DFT-PBEsol run on Nb₅Si₃ (pentaniobium trisilicide) [Fmmm, #69], Cr dopant on a Nb site (CrNb) (4-fold site), 1 out of 20 finished: DOS near EF (about ±0.4 eV) = 0.450 states/eV per atom, spin polarization near the Fermi level = 7.69 %, net spin magnetic moment per cell = 1.438 μ_B, largest local magnetic moment (spin contribution) = 1.415 μ_B
WC run on Ag₃Au₂Mg₄ [P3̄m1, #164] finished: DOS near EF (about ±0.4 eV) = 0.268 states/eV per atom
r2SCAN-L run on Sn₂PdAu₃In₃ [P3m1, #156] finished: DOS near EF (about ±0.4 eV) = 0.356 states/eV per atom
DFT-PBEsol run on L21 Co₂CrGe, neutral vacant Ge site (VGe), simulation box of 32 atoms finished: DOS near EF (about ±0.4 eV) = 0.865 states/eV per atom, spin polarization near the Fermi level = 79.80 %, net spin magnetic moment per cell = 28 μ_B, largest local magnetic moment (spin contribution) = 2.045 μ_B
WC run on marcasite-type ruthenium dinitride finished: DOS near EF (about ±0.4 eV) = 0.524 states/eV per atom
AM05 run on Al₂CuSe₄ [P4̄2m, #111] finished: DOS near EF (about ±0.4 eV) = 0.517 states/eV per atom
r2SCAN+SOC run on PtRhLa₄Te₂ [P2/m, #10], neutral Rh antisite on the Te site (RhTe) (site 1 of 2), simulation box of 32 atoms finished: DOS near EF (about ±0.4 eV) = 0.593 states/eV per atom
r2SCAN+rVV10 run on Pd₆MnCr [P4/mmm, #123], Re dopant on a Mn site (ReMn), 1 out of 4 finished: DOS near EF (about ±0.4 eV) = 0.976 states/eV per atom, spin polarization near the Fermi level = 32.62 %, net spin magnetic moment per cell = 26.86 μ_B, largest local magnetic moment (spin contribution) = 4.306 μ_B
DFT (r2SCAN) run on CuAu₂ [P6̄2m, #189], neutral vacant Cu site (VCu) (site 2 of 2), simulation box of 27 atoms finished: DOS near EF (about ±0.4 eV) = 0.297 states/eV per atom
HISS run on Pt4Cu5Al [P-1] finished: DOS near EF (about ±0.4 eV) = 0.215 states/eV per atom
vdW-DF3-opt1 run on CrB-type scandium monosilicide, Be dopant on a Si site (BeSi), 8.33% Be substitution finished: DOS near EF (about ±0.4 eV) = 0.567 states/eV per atom
DFT-PBEsol run on ordered Hf₀.₅Zr₀.₅Ge [R3̄m, #166], neutral vacant Hf site (VHf), simulation box of 52 atoms finished: DOS near EF (about ±0.4 eV) = 0.346 states/eV per atom
SOGGA run on BaZn2Ga6 [P4/mmm] (remark: doubtful) finished: DOS near EF (about ±0.4 eV) = 0.350 states/eV per atom
rVV10 run on Cu₂UAs₂ [P3̄m1, #164], neutral As antisite on the Cu site (AsCu), simulation box of 30 atoms finished: DOS near EF (about ±0.4 eV) = 0.831 states/eV per atom, spin polarization near the Fermi level = 76.69 %, net spin magnetic moment per cell = 12.01 μ_B, largest local magnetic moment (spin contribution) = 1.817 μ_B
DFT-PBEsol run on Sn₄AuNi [P4/mmm, #123], neutral C in an interstitial position (Cᵢ), simulation box of 24 atoms finished: DOS near EF (about ±0.4 eV) = 0.446 states/eV per atom
vdW-DF-C09 run on Ga₄Au₂YCa [Amm2, #38], neutral vacant Ga site (VGa) (site 1 of 2), simulation box of 32 atoms finished: DOS near EF (about ±0.4 eV) = 0.344 states/eV per atom
DFT-PBEsol run on SnHgCu₂S₂Te₂ [C2, #5], Zn dopant on a Cu site (ZnCu), 1 out of 8 finished: DOS near EF (about ±0.4 eV) = 0.223 states/eV per atom
DFT (r2SCAN) run on CaLa2Pt2 [P4/mbm], neutral Pt interstitial, 30-atom cell finished: DOS near EF (about ±0.4 eV) = 0.724 states/eV per atom
v2-sregTM run on GaNb₂Ti₂C₃ [P6₃/mmc, #194], Mn dopant on a Ti site (MnTi), 25% Mn substitution finished: DOS near EF (about ±0.4 eV) = 0.403 states/eV per atom, spin polarization near the Fermi level = -10.08 %, net spin magnetic moment per cell = 1.527 μ_B, largest local magnetic moment (spin contribution) = 1.852 μ_B
DFT (r2SCAN) run on V₃ScB₈ [P6/mmm, #191], neutral vacant B site (Va_{B}) (site 2 of 2), simulation box of 48 atoms finished: DOS near EF (about ±0.4 eV) = 0.283 states/eV per atom
DFT-PBEsol run on CaCuIn [P31m] finished: DOS near EF (about ±0.4 eV) = 0.567 states/eV per atom
MS-B86bl run on Be₄B (tetraberyllium boride) [P4/nmm, #129], neutral vacant Be site (VBe) (11-fold site), simulation box of 40 atoms finished: DOS near EF (about ±0.4 eV) = 0.108 states/eV per atom
TM run on Ga₃Co₄Cr [P4/mmm, #123], neutral Co antisite on the Cr site (CoCr), simulation box of 32 atoms finished: DOS near EF (about ±0.4 eV) = 0.640 states/eV per atom, spin polarization near the Fermi level = 20.74 %, net spin magnetic moment per cell = 17.54 μ_B, largest local magnetic moment (spin contribution) = 2.042 μ_B
r2SCAN-L run on AuAg2In [P-3m1], neutral Au vacancy, 36-atom cell (remark: doubtful) finished: DOS near EF (about ±0.4 eV) = 0.288 states/eV per atom
DFT (r2SCAN) run on Cr3PdN [Pm-3m], O substituting for N, 25% O (remark: not the ground state; doubtful) finished: DOS near EF (about ±0.4 eV) = 1.240 states/eV per atom
DFT (r2SCAN) run on Ni₃Pt₂Fe₃ [P4mm, #99], Ga dopant on a Fe site (GaFe) (next to 6 Fe, 2 Ni and 4 Pt), 1 out of 12 finished: DOS near EF (about ±0.4 eV) = 0.700 states/eV per atom, spin polarization near the Fermi level = -61.44 %, net spin magnetic moment per cell = 45.41 μ_B, largest local magnetic moment (spin contribution) = 3.262 μ_B
DFT (r2SCAN) run on Al₂Ta₄CN [P3̄m1, #164], neutral native N interstitial (Nᵢ), simulation box of 32 atoms finished: DOS near EF (about ±0.4 eV) = 0.269 states/eV per atom
HSEsol run on VNb₂CN₂ [P3m1, #156], F dopant on a C site (F_{C}) (6-fold site), 1 out of 8 finished: DOS near EF (about ±0.4 eV) = 0.263 states/eV per atom
DFT-PBEsol run on RaNa₂As₂ [I4/mmm, #139], Sn dopant on an As site (SnAs), 1 out of 18 finished: DOS near EF (about ±0.4 eV) = 0.289 states/eV per atom
DFT-PBEsol run on RuB₂ (ruthenium diboride) [Pmmn, #59], Ga dopant on a B site (GaB), 1 out of 16 finished: DOS near EF (about ±0.4 eV) = 0.270 states/eV per atom
DFT-PBEsol run on Bi₂Cs₃ [C2/c, #15], Sn dopant on a Bi site (SnBi), 25% Sn substitution finished: DOS near EF (about ±0.4 eV) = 0.808 states/eV per atom
rVV10 run on HfZr3Se6Te2 [P3m1], P substituting for Se (site 2 of 6), 1 in 18 finished: DOS near EF (about ±0.4 eV) = 0.222 states/eV per atom